Simulation summary

Compound & Space group & System & Functional & Electron affinity [eV] & experiment \\
\hline
Zn$_{2}$SnSiAs$_{4}$ (101) surface & No. 82 & top layer As, then Zn, from the bulk band edges & r²SCAN & 4.08 & - \\
MgZn3Se4 & P-43m & (110) surface, ending in Zn2Se2 over MgZnSe2, from the bulk band edges & HSE & 3.95 & - \\
Ba$_{4}$ZrO$_{6}$ (10-11) surface & No. 167 & top layer O, then Zr, from the bulk band edges & r²SCAN & 1.55 & - \\
columbite CaNb$_{2}$O$_{6}$ (110) surface & - & top layer O, then O and Nb, from the bulk band edges & HSE & 3.21 & - \\
Sr$_{3}$Hf$_{2}$O$_{7}$ (010) surface & No. 68 & top layer O, then Sr, from the bulk band edges & r²SCAN & -0.48 & - \\
galena (PbS) & - & (111) face, top layer half a layer of Pb, then S, from the bulk band edges & r2SCAN+rVV10 & 3.28 & PbS (Fm-3m): electron affinity 4.6 eV (300 K) \\
C2H6O6P2Pu & P21/c & (100) surface, ending in H over 2 H, from the bulk band edges & r2SCAN+rVV10 & 4.45 & - \\
NaReO4 & I41/a & (101) surface, ending in Na over O, from the bulk band edges & HSE & 3.06 & - \\
Ba2InAlSe5 & Cmc21 & (130) surface, ending in 2 Se over 2 Se, from the bulk band edges & HSE & 3.87 & - \\
BaAu$_{2}$Se$_{2}$ (001) surface & No. 141 & top layer half a layer of Au, then Se, from the bulk band edges & r2SCAN+rVV10 & 3.03 & - \\
Bi$_{2}$TiO$_{5}$ (100) surface & No. 62 & top layer O, then O and Bi, from the bulk band edges & HSE & 2.94 & - \\
Cd$_{2}$Mn$_{3}$O$_{8}$ (001) surface & No. 12 & top layer Cd, then 2 O, from the bulk band edges & HSE & 3.66 & - \\